Simulation summary

Task: estimate the DFT-PBEsol result for the band of the Si-O stretch of O bonded to Hf and Si (mixed with the antisymmetric Hf-O stretch of O bonded to Hf and Si; the lower in wavenumber of 2 such; one mode per cell) at the reacting site before the step (O)2HfCl2* + H2O → (O)2HfCl(OH)* + HCl (earlier: HfCl4 binds at O-H and loses Cl as HCl, then the grafted group loses Cl as HCl to another O-H) on amorphous SiO2 with 4.1 OH per nm² (1.5 nm² cell) (remark: one small patch, and a learned potential made the glass).
Answer: bond length averaged over the stretching bonds 1.614 Å